First-principles data

Crystal & Symmetry & Method & Result \\
\hline
BiTa & No. 129 & DFT-PBE & density 12.44 g/cm³; cohesive energy 5.22 eV/atom; states at Fermi level 1.04 per eV per atom \\
Bi₄La₂Ca₃ & No. 164 & DFT-r2SCAN & density 5.83 g/cm³; energy above competing phases 158 meV/atom; cohesive energy 3.60 eV/atom \\
Mn₂Ba₂Sb₂O & No. 194 & DFT-r2SCAN & density 5.54 g/cm³; energy above competing phases -46 meV/atom; cohesive energy 4.02 eV/atom \\
Be₃Ir₂Ni₂B & No. 65 & DFT-PBE & density 11.44 g/cm³; energy above competing phases 53 meV/atom; cohesive energy 5.65 eV/atom; states at Fermi level 0.17 per eV per atom \\